Mg2Sn5(100) (P4/mbm), 15.6 Å film
functional: PET-MAD-S 1.6 (machine-learned potential)
specific surface energy: 0.50 J m⁻²

AuCu4(110) (I4/mmm), 7.7 Å film
functional: r2SCAN+D4
remark: doubtful: it includes the strain energy of another functional's geometry
specific surface energy: 1.73 J m⁻²
lab value: Cu0.8Au0.2 (alloy): mean surface energy = 1.16 J/m² (1123 K)